Compound, Space group, Functional, Lattice thermal conductivity κ_a at 300 K from r2SCAN BTE calculations [W/(m K)], "κ_L along b at 300 K (r2SCAN, phonon BTE) [W/(m K)]", Lattice thermal conductivity κ_L in the c direction at 300 K from the phonon BTE with the r2SCAN functional [W/(m K)], Cutoff MFP giving half of the total lattice thermal conductivity at 300 K by the BTE with the r2SCAN meta-GGA [nm], "Isotropic average of the lattice thermal conductivity tensor at 300 K without isotopic disorder (phonon Boltzmann equation, r2SCAN meta-GGA) [W/(m K)]", Proportion of heat-carrying phonon scattering due to four-phonon interactions in an r2SCAN BTE calculation at 300 K [%]
NaLaSe4, P4/nbm, r²SCAN+rVV10, 1.95, 1.95, 0.78, 14.2, 1.57, 10.0